With r2SCAN meta-GGA, we obtain for Nb3Si4Ti3 [Amm2] a density of states N(E) averaged over approximately EF ± 0.4 eV of 0.371 states/eV per atom. With DFT-LDA, we obtain for cadmium substituting for copper in CaCuO2 [P4/mmm] (25% Cd substitution) a density of states N(E) averaged over approximately EF ± 0.4 eV of 0.141 states/eV per atom. Calculations on CoW (10-10) [R-3m] (5.4 Å thin film) with r2SCAN meta-GGA yield a surface energy per unit area of 2.78 J/m^2. Calculations on cadmium substituting for germanium in dinickel germanide [P6_3/mmc] (substitution level 1/12) with vdW-DF2 (remark: doubtful: it includes the strain energy of another functional's geometry) yield a ΔE_sub of 0.56 eV. Calculations on gold substituting for copper (7-fold site) in Al2Cu4HfSr [P-6m2] (substitution level 1/16) with SevenNet-l3i5 (machine-learned potential) yield a ΔE_sub of -0.84 eV. Calculations on the (100) surface of Mo6Ag [Fmmm] (7.8 Å film) with r2SCAN meta-GGA yield a mean nearest-neighbor separation of 2.539 Å, a height difference between the highest and lowest nuclei in the film of 6.659 Å and a closest atom–atom distance of 2.443 Å. Calculations on Hf2NiZr (1 1 0) [P4/mmm] (4.5 Å thin film) with r2SCAN+rVV10 yield a density of states N(E) averaged over approximately EF ± 0.2 eV of 0.984 states/eV per atom. Calculations on CdMgTe4Zn2 (11-20) [R3m] (6.6 Å thin film) with HSE06 hybrid DFT yield a mean nearest-neighbor separation of 2.659 Å, a height difference between the highest and lowest nuclei in the film of 5.011 Å and a closest atom–atom distance of 2.595 Å. With r2SCAN meta-GGA, we obtain for As3MgRh6Si [P-6m2] a density of states N(E) averaged over approximately EF ± 0.4 eV of 0.433 states/eV per atom. With r2SCAN meta-GGA, we obtain for Co4Ti5W (1 1 0) [P4/mmm] (8.5 Å thin film) a work function of 4.30 eV. With SCAN+rVV10, we obtain for Pd3Te2Se2 [Cm] a density of states N(E) averaged over approximately EF ± 0.4 eV of 0.403 states/eV per atom. Calculations on AlGa2S3 [Cm] with r2SCAN meta-GGA yield a calculated energy band gap of 2.20 eV. With r2SCAN meta-GGA, we obtain for palladium substituting for rhodium in NbRh [P4/mmm] (6.25% Pd substitution) a density of states N(E) averaged over approximately EF ± 0.4 eV of 0.800 states/eV per atom. Calculations on S4SnZr [Pmn2_1] with HSE06 hybrid DFT (remark: doubtful: it includes the strain energy of another functional's geometry) yield a formation energy per atom of -1.00 eV/atom. With DFT (PBEsol), we obtain for a neutral cesium-site vacancy (9-fold site) in Cs3PSe7Sn [P-1] (24-atom host supercell, chemical potentials taken from the elemental phases) a ΔEf of 3.60 eV. With DSH, we obtain for silicon substituting for selenium (site 2 of 2) in 3R-gallium selenide (substitution level 1/14) a calculated electronic gap between occupied and empty levels of 0.895 eV. With SevenNet-l3i5 (machine-learned potential), we obtain for selenium substituting for sulfur (site 4 of 7) in Hf3S7TeZr [P3m1] (substitution level 1/28) (remark: doubtful: it includes the strain energy of another functional's geometry) a ΔE_sub of 0.38 eV. With BEEF-vdW, we obtain for tantalum substituting for hafnium in hafnium digermanide [P3_212] (substitution level 1/9) a density of states N(E) averaged over approximately EF ± 0.4 eV of 0.347 states/eV per atom. Calculations on Au2BrCs3 (1 0 1) [P4/mmm] (8.0 Å thin film) with WC yield an ionization energy of 3.13 eV. With DFT (PBEsol), we obtain for a neutral titanium-site vacancy (site 3 of 4) in N6NbTi4Zr [P3m1] (48-atom supercell) (remark: doubtful: the cells may differ in a second way, such as a distortion that only some of them made, so their differences needn't come from the stated change) a density of states N(E) averaged over approximately EF ± 0.4 eV of 0.376 states/eV per atom. With HSE06 hybrid DFT, we obtain for AuCu6Sn [P-6m2] a density of states N(E) averaged over approximately EF ± 0.4 eV of 0.246 states/eV per atom. Calculations on B6Sc2Ti [P-31m] with HSE06 hybrid DFT yield a density of states N(E) averaged over approximately EF ± 0.4 eV of 0.215 states/eV per atom. With N12, we obtain for 2H-niobium diselenide [P6_3/mmc] a density of states N(E) averaged over approximately EF ± 0.4 eV of 0.731 states/eV per atom. Calculations on Mo2S2SeTe [R3m] with HSE06 hybrid DFT (remark: doubtful: it includes the strain energy of another functional's geometry) yield a formation energy per atom of -0.69 eV/atom. Calculations on a neutral titanium antisite on the molybdenum site in AuMoTi2 [P4/mmm] (32-atom supercell) with r2SCAN meta-GGA yield an average outward movement of the atoms coordinating the defect site of 0.065 Å and a largest atomic shift in the host crystal of 0.066 Å. Calculations on Cu2NiSn4 (0 0 1) [C2/m] (5.1 Å thin film) with HSE06 hybrid DFT (remark: doubtful) yield a density of states N(E) averaged over approximately EF ± 0.2 eV of 0.245 states/eV per atom. Calculations on F6SrZn2 [P-31m] with DFT (PBEsol) yield a calculated direct band gap of 4.818 eV. Calculations on Co2FeSi2 [Pmma] with OFR2 yield a magnetization M of 0.45 μB/atom. With DFT (PBEsol), we obtain for Au substituting for Mg in MgSn2 [P-62m] (1 in 12) a density of states N(E) averaged over approximately EF ± 0.4 eV of 0.480 states/eV per atom. With DFT (PBEsol), we obtain for a neutral Sb vacancy (site 2 of 3) in Sr2CaPd3Sb4 [P-4m2] (30-atom cell) a density of states N(E) averaged over approximately EF ± 0.4 eV of 0.420 states/eV per atom. Calculations on CoCsF3 (11-20) [P6_3/mmc] (12.5 Å thin film) with r2SCAN+rVV10 yield an ionization energy of 4.06 eV. With DFT (PBEsol), we obtain for a neutral selenium antisite on the tellurium site (site 2 of 3) in Pb7SeTe6 [P-1] (28-atom host supercell, chemical potentials taken from the elemental phases) a ΔEf of -0.25 eV.